Calculated properties

1. O-terminated TiN(111) with 1 ML O on the sites of the next N layer and H on 1/3 of the O atoms, reaction O-H* + Ru(EtCp)(NC4H4) → O-Ru(NC4H4)* + EtCpH (Ru(EtCp)(NC4H4) = (ethylcyclopentadienyl)(pyrrolyl)ruthenium), 0.93 nm² slab cell, gas phase at 10 Pa: transition-state theory on optB88-vdW//r²SCAN+rVV10 (remark: r2SCAN+rVV10 missed its lab check on sticking probabilities; the path was followed in a higher electronic state; with estimated vibrations) log₁₀ of the net reaction rate per surface site (s⁻¹) at 150 °C, side reactions ignored -14.2, log₁₀ of the net reaction rate per surface site (s⁻¹) at 250 °C, side reactions ignored -10.0, log₁₀ of the net reaction rate per surface site (s⁻¹) at 350 °C, side reactions ignored -8.5, log₁₀ of the net reaction rate per surface site (s⁻¹) at 450 °C, side reactions ignored -7.5
2. an isolated pair of neutral He and Pd atoms, lowest electronic state found, relative to the separate atoms: scalar-relativistic PBE0 (remark: not checked against measurements) E_int at R = 0.07 Å 10769.1 eV, E_int at R = 0.1 Å 6255.7 eV, E_int at R = 0.125 Å 4313.9 eV, E_int at R = 0.15 Å 3125.8 eV, E_int at R = 0.2 Å 1836.8 eV, E_int at R = 0.25 Å 1193.1 eV
3. the gas-phase dissociative ionization e⁻ + NiClBr → NiBr + Cl⁺ + 2 e⁻: CCSD(T)//ωB97X-D3(BJ) (remark: not checked against measurements) minimum energy thermochemically required for the reaction at 0 K 16.66 eV
4. α-PbO2-structured TiO2 with 1 Zn replacing Ti and 1 vacant O site for every 16 formula units, most favorable arrangement found, P1 symmetry, no external stress: HSE06 on r²SCAN+rVV10 geometries (remark: not checked against measurements; the α-PbO2-type cell's phonons weren't tested) calculated Eg 4.2 eV
5. gaseous VI2⁺, triplet, cation of: vanadium diiodide: ωB97X-D3(BJ) zero point energy (ZPE) 0.045 eV
6. rupture of the Si–O linkage of Si(OH)F2-OH by HF acting together with H3O⁺ in water, reactants plus 3 explicit H2O, preformed etchant complex conc. 1 M, associative mechanism: PBE0-D3(BJ)/SMD//B3LYP-D4 (remark: this method missed its lab check) free energy of the product complex with respect to the isolated reactants at 25 °C 22.6 kJ mol⁻¹
7. otherwise H-saturated Si(001)(2×1), reaction GeH2* → Ge* + H2(g) (elimination from an adsorbed fragment; the group's H leaves with one of its own H atoms) bridging neighbouring atoms of two dimers in one row (Si and Si), in-plane supercell area 2.36 nm²: transition-state theory on ωB97M-V//r²SCAN+rVV10 (remark: not checked against measurements) log10(k/s⁻¹) at 400 °C 0.8, log10(k/s⁻¹) at 600 °C 3.8, log10(k/s⁻¹) at 800 °C 5.7, log10(k/s⁻¹) at 1000 °C 7.0
8. indium gallium oxide (amorphous, 1 In per 1 Ga), O atom (neighbours Ga at 1.88 Å (which has 5 O), In at 2.15 Å (5 O), In at 2.16 Å (5 O), In at 2.33 Å (7 O)), no defects, quench #1, broadening = 1 eV, energy calibrated to expt. ZnO peak: r²SCAN with a full core hole (remark: such values missed their lab check; a learned potential made the glass) O K-edge absorption onset at a cross section of 0.25 Mb 532.11 eV, E_centroid (O K-edge XAS, 528–548 eV) 538.62 eV, photon energy of the 1st of 3 absorption maxima at the oxygen K edge 534.3 eV, E_peak (O K-edge XAS, 2nd of 3 peaks) 537.8 eV, hν at O K-edge XAS peak 3 of 3 541.5 eV
9. the gas-phase dissociative ionization e⁻ + IrMe2 → IrMe + CH3⁺ + 2 e⁻: r²SCAN-D4//ωB97X-D3(BJ) (remark: not checked against measurements) minimum energy thermochemically required for the reaction at 0 K 12.76 eV
10. clean Ir(111), C atom (bonded to H and 2 C, and to Ir of the surface) of intact adsorbed acetylacetone (enol), surface coverage 0.98 nm⁻²: PBEsol ΔSCF on r²SCAN+rVV10 geometries (remark: its lab check passed, but had no case like this) BE(C 1s) relative to the Fermi edge with single-line experimental calibration 284.32 eV
11. Ga_Mo in Mo3Si(110) (Si-terminated, site depth 0.6 Å): r²SCAN+rVV10 on rescaled rev-vdW-DF2 geometries (remark: the same calculation in rev-vdW-DF2 missed its lab check on pure metals) substitutional impurity formation energy (μ_Ga set by gaseous GaH3 minus 3/2 H2, μ_Mo by bulk solid Mo) -0.77 eV, seg. energy (ref. like site at depth 4.1 Å, negative favors this site) -0.74 eV
12. gas-phase dissociative ionization e⁻ + GaMe(SiMe3) → GaMe + SiMe3⁺ + 2 e⁻: r²SCAN-D4//ωB97X-D3(BJ) (remark: not checked against measurements) minimum energy thermochemically required for the reaction at 0 K 7.59 eV